formula & space group & case & theory & remark & result \\
\hline
monoclinic Al$_{7}$BN$_{8}$ & Cm, #8 & Pd interstitial (Pd$_{i}$), ordered phase of the alloy & HSE06 & a lower state may be missing; this method missed its lab check on levels & zero-phonon line (ZPL) for electron capture at q = +1 3.56 eV; reorganisation energy λ for electron capture by a centre of charge +1 0.77 eV; mean phonon energy E$_{ph}$ for capture of an electron by the +1 charge state 89 meV; lower limit of the Huang-Rhys parameter for electron capture at q = +1 8.7; classical CC-diagram barrier to nonradiative electron trapping by a defect of charge +1 2.50 eV; PL band maximum ħω_max for radiative capture of a CBM electron in charge state +1 2.78 eV \\
cubic GaAl$_{3}$P$_{4}$ (gallium aluminum phosphide) & P$\bar{4}$3m, #215 & Ru incorporated on the Ga sublattice (Ru$_{Ga}$), ordered phase of the alloy & HSE06 & - & zero-phonon line (ZPL) for electron capture at q = +1 1.29 eV; reorganisation energy λ for electron capture by a centre of charge +1 0.22 eV; mean phonon energy E$_{ph}$ for capture of an electron by the +1 charge state 38 meV; lower limit of the Huang-Rhys parameter for electron capture at q = +1 5.7; classical CC-diagram barrier to nonradiative electron trapping by a defect of charge +1 1.33 eV; PL band maximum ħω_max for radiative capture of a CBM electron in charge state +1 1.08 eV \\
cadmoselite (cadmium(II) selenide) & - & Au incorporated on the Cd sublattice (Au$_{Cd}$) & HSE06 & - & zero-phonon line (ZPL) for electron capture at q = 0 0.89 eV; reorganisation energy λ for electron capture by a centre of charge 0 0.20 eV; mean phonon energy E$_{ph}$ for capture of an electron by the 0 charge state 19 meV; lower limit of the Huang-Rhys parameter for electron capture at q = 0 10.3; classical CC-diagram barrier to nonradiative electron trapping by a defect of charge 0 0.60 eV; PL band maximum ħω_max for radiative capture of a CBM electron in charge state 0 0.69 eV \\
cubic boron nitride (BN) & F$\bar{4}$3m, #216 & Mn interstitial (Mn$_{i}$) & r²SCAN with HSE06 band edges & a lower state may be missing; an unsure finite-size correction & zero-phonon line (ZPL) for electron capture at q = +2 4.71 eV; reorganisation energy λ for electron capture by a centre of charge +2 0.76 eV; mean phonon energy E$_{ph}$ for capture of an electron by the +2 charge state 99 meV; classical CC-diagram barrier to nonradiative electron trapping by a defect of charge +2 5.08 eV; emission FWHM at 300 K for electron capture in charge state +2 0.66 eV \\
rhombohedral lanthanum aluminium oxide & R$\bar{3}$c, #167 & Li incorporated on the Al sublattice (Li$_{Al}$) & r²SCAN with HSE06 band edges + a polaron self-interaction correction & a charge may not be stable & zero-phonon line (ZPL) for electron capture at q = -1 4.43 eV; reorganisation energy λ for electron capture by a centre of charge -1 1.16 eV; mean phonon energy E$_{ph}$ for capture of an electron by the -1 charge state 58 meV; lower limit of the Huang-Rhys parameter for electron capture at q = -1 19.8; classical CC-diagram barrier to nonradiative electron trapping by a defect of charge -1 2.32 eV; emission FWHM at 300 K for electron capture in charge state -1 0.68 eV \\
orthorhombic silicon carbodiimide nitride (Si$_{2}$CN$_{4}$) & Aea2, #41 & Cr incorporated on the C sublattice (Cr$_{C}$) & r²SCAN with HSE06 band edges & this method missed its lab check on levels & ZPL energy for hole capture by the -1 charge state 3.67 eV; lattice reorganization energy λ (h⁺ capture, initial q = -1) 1.83 eV; average phonon energy ⟨ħω⟩ for hole trapping at a defect of charge -1 68 meV; lower bound on the Huang–Rhys factor S for hole capture in charge state -1 26.8; crossing-point barrier for nonradiative multiphonon hole capture by the center in charge state -1 0.46 eV; full width at half maximum of the emission band at 300 K for hole capture at charge -1 0.89 eV \\
orthorhombic MgZnO$_{2}$ (magnesium zinc oxide) & Pmc2$_{1}$, #26 & P incorporated on the O sublattice (P$_{O}$), ordered alloy, Wyckoff position 2a, neighbors: 2 Mg + 2 Zn, mean distance 1.98 Å & HSE06 & not checked against measurements & ZPL energy for hole capture by the -1 charge state 2.75 eV; lattice reorganization energy λ (h⁺ capture, initial q = -1) 0.79 eV; average phonon energy ⟨ħω⟩ for hole trapping at a defect of charge -1 53 meV; lower bound on the Huang–Rhys factor S for hole capture in charge state -1 14.9; crossing-point barrier for nonradiative multiphonon hole capture by the center in charge state -1 1.22 eV; emission maximum assuming radiative hole capture by a center of charge -1 1.96 eV \\
α-quartz germanium(IV) oxide & - & Pd interstitial (Pd$_{i}$) & DD-RSH-CAM & a lower state may be missing; this method missed its lab check on levels & zero-phonon line (ZPL) for electron capture at q = +2 5.28 eV; reorganisation energy λ for electron capture by a centre of charge +2 1.69 eV; mean phonon energy E$_{ph}$ for capture of an electron by the +2 charge state 55 meV; classical CC-diagram barrier to nonradiative electron trapping by a defect of charge +2 1.92 eV; PL band maximum ħω_max for radiative capture of a CBM electron in charge state +2 3.60 eV; emission FWHM at 300 K for electron capture in charge state +2 0.81 eV \\
Al4Sb3As & P-43m & Re on Al's site, an ordered alloy & HSE06 & - & zero-phonon line (ZPL) for electron capture at q = +1 1.07 eV; reorganisation energy λ for electron capture by a centre of charge +1 0.08 eV; PL band maximum ħω_max for radiative capture of a CBM electron in charge state +1 0.99 eV; emission FWHM at 300 K for electron capture in charge state +1 0.15 eV \\
cubic MgZn$_{3}$Se$_{4}$ (magnesium zinc selenide) & P$\bar{4}$3m, #215 & Ta incorporated on the Zn sublattice (Ta$_{Zn}$), ordered phase of the alloy & DD-RSH-CAM & - & zero-phonon line (ZPL) for electron capture at q = +2 2.06 eV; reorganisation energy λ for electron capture by a centre of charge +2 0.37 eV; mean phonon energy E$_{ph}$ for capture of an electron by the +2 charge state 29 meV; lower limit of the Huang-Rhys parameter for electron capture at q = +2 12.9; classical CC-diagram barrier to nonradiative electron trapping by a defect of charge +2 1.92 eV; PL band maximum ħω_max for radiative capture of a CBM electron in charge state +2 1.69 eV \\
zinc-blende ZnSe & F$\bar{4}$3m, #216 & Nb incorporated on the Zn sublattice (Nb$_{Zn}$) & DD-RSH-CAM & - & zero-phonon line (ZPL) for electron capture at q = +2 2.48 eV; reorganisation energy λ for electron capture by a centre of charge +2 0.33 eV; mean phonon energy E$_{ph}$ for capture of an electron by the +2 charge state 26 meV; lower limit of the Huang-Rhys parameter for electron capture at q = +2 12.8; classical CC-diagram barrier to nonradiative electron trapping by a defect of charge +2 3.50 eV; PL band maximum ħω_max for radiative capture of a CBM electron in charge state +2 2.15 eV \\
cubic InAl$_{3}$P$_{4}$ (indium aluminum phosphide) & P$\bar{4}$3m, #215 & Sb incorporated on the In sublattice (Sb$_{In}$), ordered phase of the alloy & DD-RSH-CAM & - & ZPL energy for hole capture by the +1 charge state 1.39 eV; lattice reorganization energy λ (h⁺ capture, initial q = +1) 0.24 eV; average phonon energy ⟨ħω⟩ for hole trapping at a defect of charge +1 42 meV; lower bound on the Huang–Rhys factor S for hole capture in charge state +1 5.7; crossing-point barrier for nonradiative multiphonon hole capture by the center in charge state +1 1.36 eV; emission maximum assuming radiative hole capture by a center of charge +1 1.15 eV \\